Computed values

monoclinic BaFe2Si2O7 (space group P21/c, monoclinic)
functional: r2SCAN+U
average Ba Bader charge: 1.69 e
average Fe Bader charge: 1.45 e
average Si Bader charge: 3.31 e
average O Bader charge: -1.60 e

cubic NiPdAuIn (space group F-43m, cubic)
functional: DFT-r2SCAN
perceptual lightness L*: 81
a*: -1
color parameter b*: 5
C*_ab: 5

orthorhombic Sc6Ir5 (space group Immm, orthorhombic)
functional: DFT-r2SCAN
first-neighbor distance r(Sc–Ir): 2.75 Å

orthorhombic YNi2Ga3 (space group Cmcm, orthorhombic)
functional: DFT-r2SCAN
perceptual lightness L*: 75
a*: 2
color parameter b*: 0.00
C*_ab: 2

monoclinic La2Pd2Ga (space group C2/m, monoclinic)
functional: DFT-r2SCAN
product of resistivity and electron mean free path along the least favourable axis: 31.3 ×10⁻¹⁶ Ω m²

orthorhombic Ca6MgIn5 (space group Cmmm, orthorhombic)
functional: DFT-r2SCAN
R(450 nm): 61 %
R(550 nm): 56 %
R(633 nm): 56 %
R(650 nm): 57 %

rhombohedral ZnGa4As4S (space group R3m, rhombohedral)
functional: r2SCAN+SOC
spin splitting ΔE_VB: 0.00 meV
spin-orbit-induced spin splitting in the conduction band: 0.00 meV
coefficient α of the linear-in-k spin splitting in the conduction band: 0.11 eV Å

V2SiO4 (space group Pnma)
functional: r2SCAN+U
average volume of vanadium atoms by Bader partitioning: 10.5 Å^3
average volume of silicon atoms by Bader partitioning: 2.9 Å^3
average volume of oxygen atoms by Bader partitioning: 13.4 Å^3